DFT results

Task: estimate the r2SCAN+rVV10 result for one H2 molecule in glassy Zr₂Al₂O₇ (guest at the saddle point, in the migration bottleneck of one glass model, centred 1.3 Å from the nearest atom before gas insertion, tightest contact H to O 1.61 Å) (remark: a learned potential made the glass; bonds of the glass change; for the intact gas, which may also react with the glass; the gas reacts beyond the saddle).
Answer: QTAIM charge of the molecule -0.04 e, separation of the bonded atoms in the molecule 0.772 Å, maximum atomic displacement of the glass 1.98 Å, strain energy of the glass network 1.51 eV and strain energy remaining after removal of the gas 0.05 eV

Task: estimate the r2SCAN+rVV10 result for one N2 molecule in glassy GeS₂ (at one cell's bottleneck, in a ring of 9 Ge and 9 S atoms, centred 2.42 Å from the nearest atom of the undisturbed glass, closest contact N to S 3.11 Å, at the transition state) (remark: a learned potential made the glass; the energy may include a settling of the glass).
Answer: QTAIM charge of the molecule -0.04 e, separation of the bonded atoms in the molecule 1.113 Å, maximum atomic displacement of the glass 0.67 Å and strain energy of the glass network 0.24 eV

Task: estimate the r2SCAN+rVV10 result for one H2 molecule in glassy GeO₂ (at one cell's bottleneck, in a ring of 11 Ge and 11 O atoms, centred 2.15 Å from the nearest atom of the undisturbed glass, closest contact H to O 2.08 Å, at the transition state) (remark: a learned potential made the glass).
Answer: QTAIM charge of the molecule 0.01 e, separation of the bonded atoms in the molecule 0.746 Å, maximum atomic displacement of the glass 0.23 Å and strain energy of the glass network 0.18 eV

Q: What does r2SCAN+rVV10 give for one H2O molecule in glassy Na₂Si₂O₅ (most favorable site in one cell, center to nearest glass atom 1.88 Å before insertion, shortest contact after insertion 1.55 Å for H–O, no thermal motion) (remark: a learned potential made the glass; bonds of the glass change; for the intact gas, which may also react with the glass)?
A: The QTAIM charge of the molecule is -0.08 e, the r_max (longest bond in the molecule) is 1.011 Å, the maximum atomic displacement of the glass is 1.96 Å, the strain energy of the glass network is 0.41 eV and the strain energy remaining after removal of the gas is 0.11 eV.

Q: What does r2SCAN+rVV10 give for one N2 molecule in borosilicate glass with four B to 15 Si (modelled as Si30B8O72) (at one cell's bottleneck, in a ring of 8 Si, 2 B and 10 O atoms, centred 1.86 Å from the nearest atom of the undisturbed glass, closest contact N to O 2.54 Å, at the transition state) (remark: the glass is a bond-switching model)?
A: The QTAIM charge of the molecule is -0.02 e, the separation of the bonded atoms in the molecule is 1.111 Å, the maximum atomic displacement of the glass is 0.72 Å and the strain energy of the glass network is 0.58 eV.

Q: What does r2SCAN+rVV10 give for one NO molecule in normal-density amorphous SiO₂ generated by bond switching (at one cell's bottleneck, in a ring of 7 Si and 7 O atoms, centred 2.33 Å from the nearest atom of the undisturbed glass, closest contact N to O 2.56 Å, at the transition state) (remark: the glass is a bond-switching model; the search can miss sites where the gas takes an electron or reacts)?
A: The QTAIM charge of the molecule is -0.04 e, the fraction of the free-molecule spin retained on the molecule is 0.97, the separation of the bonded atoms in the molecule is 1.166 Å, the maximum atomic displacement of the glass is 0.20 Å and the strain energy of the glass network is 0.16 eV.

Q: What does r2SCAN+rVV10 give for one H2O molecule in amorphous MgAl2O4 (at one cell's lowest site, centred 1.96 Å from the nearest atom of the undisturbed glass, closest contact H to O 1.49 Å, at rest) (remark: a learned potential made the glass; for the intact gas, which may also react with the glass)?
A: The QTAIM charge of the molecule is -0.07 e, the r_max (longest bond in the molecule) is 1.007 Å, the maximum atomic displacement of the glass is 0.40 Å and the strain energy of the glass network is 1.00 eV.

Task: estimate the r2SCAN+rVV10 result for one NO molecule in amorphous organosilicate dielectric (SiCOH) containing one -CH3 group per silicon atom (simulated as Si₂₂C₂₂O₃₃H₆₆) (guest at the saddle point, in the migration bottleneck of one glass model, centred 1.68 Å from the nearest atom before gas insertion, tightest contact O to H 2.50 Å) (remark: the glass is a bond-switching model; the search can miss sites where the gas takes an electron or reacts; what the saddle joins is unconfirmed; one of the path's saddles is unconfirmed, so the barrier may be too low; a lower path may be missing; the top is approximate, as no saddle converged).
Answer: QTAIM charge of the molecule -0.03 e, fraction of the free-molecule spin retained on the molecule 0.97, separation of the bonded atoms in the molecule 1.164 Å, maximum atomic displacement of the glass 1.23 Å and strain energy of the glass network 0.19 eV

Task: estimate the r2SCAN+rVV10 result for one H2 molecule in amorphous LaAlO3 (at one cell's lowest site, centred 2.58 Å from the nearest atom of the undisturbed glass, closest contact H to O 2.27 Å, at rest) (remark: a learned potential made the glass).
Answer: QTAIM charge of the molecule -0.02 e, separation of the bonded atoms in the molecule 0.758 Å, maximum atomic displacement of the glass 0.14 Å and strain energy of the glass network 0.02 eV

Task: estimate the r2SCAN+rVV10 result for one N2 molecule in glassy Al₃O₃N (most favorable site in one cell, center to nearest glass atom 2.08 Å before insertion, shortest contact after insertion 2.34 Å for N–O, no thermal motion) (remark: a learned potential made the glass; for the intact gas, which may also react with the glass).
Answer: QTAIM charge of the molecule -0.19 e, separation of the bonded atoms in the molecule 1.118 Å, maximum atomic displacement of the glass 0.51 Å and strain energy of the glass network 0.54 eV

Q: What does r2SCAN+rVV10 give for one N2 molecule in amorphous As2Se3 (at one cell's lowest site, centred 2.84 Å from the nearest atom of the undisturbed glass, closest contact N to Se 3.15 Å, at rest) (remark: a learned potential made the glass)?
A: The QTAIM charge of the molecule is -0.06 e, the separation of the bonded atoms in the molecule is 1.113 Å, the maximum atomic displacement of the glass is 0.43 Å and the strain energy of the glass network is 0.10 eV.